Simulation summary

## ZnGaInO₄ (P2/m, monoclinic), Au_Ga, Ga and Zn ordered in rows, charge +1, spin 1/2, about Cs symmetry, nucleus: O with 1 Ga at 1.85 Å, 1 Au at 1.99 Å and 1 Zn at 2.04 Å, 3.42 Å from the atom with the most spin, mean of 2 alike
DFT-HSE06 results
isotropic ¹⁷O hyperfine coupling a: -3.09 MHz
axial ¹⁷O hyperfine coupling b (A∥ = a + 2b): -9.75 MHz
net spin on the atom (in its Voronoi cell): 0.051 electrons
net s spin on the atom (in its PAW sphere): 0.001 electrons
net p spin on the atom (in its PAW sphere): 0.043 electrons

## SiOCH model surface of methylated a-SiO₂ (2.8 Si-CH₃/nm², 1.4 OH/nm²), reaction [C4H11O3Si]* + Ru(tmm)(CO)3 → [C4H11O3Si]Ru(tmm)(CO)2* + CO (Ru(tmm)(CO)3 = tricarbonyl(trimethylenemethane)ruthenium) at a full inhibitor layer of butyltrihydroxysilane (bound by Si(nBu)(OH)3 → SiC4H11O3* + H*; 2.8 per nm²), 1.45 nm² surface unit cell, gas-phase pressure of 10 Pa
transition-state theory on HSE06-D3(BJ)//r2SCAN+rVV10 results
remark: not checked against measurements; an unconfirmed saddle; one patch of a glass that a learned potential made; the slab may have a lower form; with estimated vibrations
Arrhenius activation energy of the reaction from the adsorbed state (250 °C): 1.91 eV
log10 of the rate constant of the reaction from the adsorbed state in s⁻¹ (250 °C): -5.3
log10 of the reverse rate constant in s⁻¹ (250 °C): 7.5
log10 of the reaction probability per collision (250 °C): -18.3